DFT results

Ca2Ag7AuP4 (calcium silver gold phosphide) (space group Pm, no. 6), +2.4% biaxial strain in the (001) plane, other dimensions held by LDA => electronic DOS in a window of about ±0.4 eV centered on the Fermi energy 0.182 states/eV per atom
C18H12Br4 (space group P-1, no. 2) by rVV10 => lowest optical phonon frequency at Γ (imaginary shown as negative) 32.23 cm^-1
Li6PO5I (space group F-43m, no. 216), +1% biaxial strain in the (001) plane by HSE06 (remark: doubtful) => mh* (harmonic average over directions) 2.832 m0
La3AgN3 (lanthanum silver nitride) (space group P4/mmm, no. 123) by PBEsol => E_form -1.12 eV per atom
GeH3Cl (space group Cmc21, no. 36), on the lattice of SiH3Cl by TASK => effective mass of electrons 0.77 m0
C6H11NSe5 (space group P1, no. 1) by rVV10 => bulk modulus B 15 GPa
ScPtAlGe (scandium platinum aluminum germanide) (space group Cmcm, no. 63) by r2SCAN (remark: doubtful: it relaxed to a cell whose proportions differ from the given one's by over 8%) => E_form -0.94 eV per atom
In2GaPAs2 (space group Imm2, no. 44) by MACE-MPA-0 (machine-learned potential) => bulk modulus B 59 GPa
Rb2AuCuSe2 (space group C2/m) by HSE06 => calculated band gap Eg 2.32 eV
NaLi2AcP2 (sodium lithium actinium phosphide) (space group P-3m1, no. 164), +1.6% uniaxial strain along [0001], other dimensions held by HSE06 => photon energy at which the absorption coefficient reaches 10 μm⁻¹ 2.187 eV, 589 nm reflectivity 31.68 %, n(589 nm) 3.534, extinction coefficient κ (λ = 589 nm) 0.368, n(193 nm) 2.073, extinction coefficient κ (λ = 193 nm) 2.508
C2H4N4 (space group P21/c), at 0.5 GPa by rVV10 => mh* (harmonic average over directions) 5.337 m0
SrZn7O8 (strontium zinc oxide) (space group P3m1, no. 156) by MACE-MPA-0+D3(BJ) (machine-learned potential) => lowest optical phonon frequency at Γ (imaginary shown as negative) 69.04 cm^-1
IrSnSe4 (iridium tin selenide) (space group P2/m, no. 10) by r²SCAN+D3(BJ) => D_calc 7.826 g/cc, mean NN distance 2.522 Å, a 5.271 Å, b-axis lattice constant 3.786 Å, c-axis length 6.665 Å, angle between the a and c axes of the conventional cell 90.75 deg
Sr2CdGeN (space group P21/m, no. 11), on the lattice of Sr2ZnGeN by PBEsol => electronic DOS in a window of about ±0.2 eV centered on the Fermi energy 0.426 states/eV per atom, GH 25.55 GPa, E_VRH 67.84 GPa, Poisson's ratio νH in the Hill approximation 0.328, longitudinal sound velocity vl (polycrystalline) 4.257 km/s, aggregate shear-wave velocity VS 2.156 km/s
CaGe2P2 (space group R-3m, no. 166) by r2SCAN => electronic DOS in a window of about ±0.2 eV centered on the Fermi energy 0.066 states/eV per atom
Sn3Pt2S10 (space group P-3m1) by BEEF-vdW (remark: doubtful: it includes the strain energy of another functional's geometry) => E_form -0.39 eV per atom
MgVO2 (magnesium vanadium oxide) (space group C2/m, no. 12) by HSE06 => calculated band gap Eg 2.85 eV
intermetallic Mn2Fe5Pd (space group Imm2, no. 44) by HSE06 (remark: not the ground state; doubtful: it includes the strain energy of another functional's geometry) => E_form 0.82 eV per atom
intermetallic Co3AgAu3 (space group I4mm, no. 107) by v2-sregTM => electronic DOS in a window of about ±0.2 eV centered on the Fermi energy 0.655 states/eV per atom, spin polarization ratio near the Fermi energy -60.93 %, maximum spin magnetic moment on a single atom 1.917 μ_B
ordered Mg0.5Cd0.5Ni2Ga (space group Cmmm, no. 65), on the lattice of MgCdPt4Ga2 by vdW-DF2 => calculated band gap Eg 0.00 eV
intermetallic Pd2CuSn (space group P4/mmm, no. 123), at 6 GPa by HSE06 => average volume per atom 14.9 Å^3/atom
SrO4 (strontium oxide) (space group P2/m, no. 10), on the lattice of CaO4 by r²SCAN-L => 589 nm reflectivity 4.617 %, n(589 nm) 0.657, extinction coefficient κ (λ = 589 nm) 0.096, n(193 nm) 1.889, extinction coefficient κ (λ = 193 nm) 0.376
BiPSe3 (space group P21/m, no. 11), on the lattice of BiAsSe3 by HSE06 => effective mass of electrons 0.16 m0
ZrS2 (zirconium sulfide) (space group P63mc, no. 186), +1% biaxial strain in the (0001) plane by HSE06+D3 => perpendicular strain ε⊥ along the (0001) normal -0.481 %
intermetallic TiNiCo6 (space group P4/mmm, no. 123), P4/mmm order with 33% unlike pairs by EAM (force field) => relative energy E_rel (reference: Fm-3m ordering) -9.690 meV per atom
V7Pd9 (space group I4/mmm) by HSE06 => E_form -0.23 eV per atom
intermetallic Zr8MnNi (space group C2/m, no. 12), +1.5% uniaxial strain along [010], other dimensions held by PBEsol => calculated band gap Eg 0.00 eV
HfGeN2O (space group I4mm, no. 107) by B3PW91 => calculated Eg^dir 2.421 eV
SrTeWO6 (space group P3, no. 143), on the lattice of BaTeWO6 by r2SCAN => ⟨d⟩ from the Sr site to its 6 NNs 2.642 Å
PdIn (space group Pm-3m), +3.6% biaxial strain in the (110) plane by r2SCAN => D_calc 10.14 g/cc, mean NN distance 2.800 Å, minimum first-shell coordination distance d_min of In 2.800 Å, longest In–neighbour distance in the first coordination sphere 2.935 Å, perpendicular strain ε⊥ along the (110) normal -3.670 %
intermetallic Ta3MnFe2 (space group P4/mmm, no. 123) by PBEsol => bulk modulus B 247 GPa
TaNbN (space group P4/nmm) by PET-OMat-S (machine-learned potential) => average volume per atom 13.4 Å^3/atom